Computed values

Co2Ga2Sn in P-3m1, no. 164 / DFT-r2SCAN / lowest optical phonon at the zone centre (negative if imaginary): 117.0 cm⁻¹